Simulation summary

We ran PET-OMAD-S (machine-learned potential) on TaNbGa in Fmm2, No. 42 and found that its mixing energy relative to Nb₂Ga and Ta₂Ga in the I4/mmm structure is -3.956 meV/atom.